DFT results

Formula & Symmetry & Method & L* & CIELAB a* & b* (CIELAB color) & Metric chroma C*$_{ab}$ \\
\hline
PdRhBa$_{2}$ & P2$_{1}$/m, no. 11 & r2SCAN & 73 & 2 & -1 & 2 \\
CaRh2Ga9 & P6/mmm & r2SCAN & 84 & 0.00 & 0.00 & 0.00 \\
ZnFe$_{2}$Mn & P4/mmm, no. 123 & r2SCAN & 80 & 0.00 & 4 & 4 \\
AlNbHf & Imma, no. 74 & r2SCAN & 80 & 0.00 & 2 & 2 \\
La2HfPt4Ge3 & P-4m2 & r2SCAN & 71 & 3 & -1 & 3 \\
PtPd$_{2}$Mg$_{5}$ & Pbam, no. 55 & r2SCAN & 86 & 0.00 & 8 & 8 \\
ZnRuNiSc & Pmmm, no. 47 & r2SCAN & 79 & 1 & 7 & 7 \\
SnPt$_{4}$Mg$_{5}$ & P4/mmm, no. 123 & r2SCAN & 88 & -1 & 5 & 5 \\
RhRu$_{5}$ & Amm2, no. 38 & r2SCAN & 88 & -2 & -1 & 2 \\
GaCu$_{5}$BaP$_{2}$ & P4/mmm, no. 123 & r2SCAN & 68 & 3 & 0.00 & 3 \\
Y$_{3}$Sb$_{2}$As & I4/mmm, no. 139 & r²SCAN+rVV10 & 68 & 0.00 & 1 & 1 \\
InRh$_{2}$La & P4/mmm, no. 123 & r2SCAN & 75 & 2 & 8 & 8 \\
BiSc$_{6}$P$_{2}$Se$_{3}$ & C2/m, no. 12 & r2SCAN & 63 & -1 & -2 & 2 \\
Ca2TiRh4As3 & P-4m2 & r2SCAN & 75 & 2 & 2 & 2 \\
Zn$_{2}$Au$_{2}$Y$_{2}$LaSi$_{4}$ & Immm, no. 71 & r2SCAN & 75 & 1 & 0.00 & 1 \\
NiMo$_{2}$Ti$_{2}$ & I4/mmm, no. 139 & r2SCAN & 82 & 2 & 1 & 2 \\
Zn$_{2}$RuY$_{2}$ & Immm, no. 71 & r2SCAN & 75 & 2 & 0.00 & 2 \\
Ga$_{2}$Rh$_{2}$Ba & Fddd, no. 70 & r2SCAN & 78 & -1 & 8 & 8 \\
Au$_{2}$Ca$_{2}$Ba & Cmc2$_{1}$, no. 36 & r2SCAN & 87 & -4 & 12 & 13 \\
In$_{2}$Pt$_{4}$Sr$_{3}$ & C2/m, no. 12 & r2SCAN & 76 & -1 & 8 & 8 \\
Pd$_{2}$SbTe$_{3}$ & P-3m1, no. 164 & r2SCAN & 87 & 1 & -1 & 1 \\
PtBaAs$_{2}$ & Cmcm, no. 63 & r2SCAN & 72 & 3 & 7 & 8 \\
ScY$_{2}$LaSe$_{4}$ & P2/m, no. 10 & r2SCAN & 70 & 3 & 40 & 40 \\
Al$_{10}$Nb & Fd-3m, no. 227 & r2SCAN & 84 & 0.00 & 0.00 & 1 \\
Ir$_{6}$Ti$_{5}$Mg & Immm, no. 71 & r2SCAN & 79 & 0.00 & -1 & 1 \\
MgPtZn4 & P6/mmm & r2SCAN & 86 & 1 & 3 & 3 \\
Al$_{5}$Se$_{8}$ & F-43m, no. 216 & r2SCAN & 48 & -2 & -7 & 8 \\
Pt$_{2}$PaCsSb$_{2}$ & P-3m1, no. 164 & r²SCAN+rVV10 & 69 & -2 & 5 & 5 \\
Pd$_{3}$Li$_{4}$ & I4/mmm, no. 139 & r2SCAN & 79 & 1 & 2 & 3 \\
V2MoZn & P4/mmm & r2SCAN & 82 & 0.00 & 5 & 5 \\
Ru$_{2}$Hf$_{3}$Mg & P4/mmm, no. 123 & r2SCAN & 80 & 0.00 & 8 & 8 \\
Mg4NiIn & C2/c & r2SCAN & 87 & 0.00 & -2 & 2 \\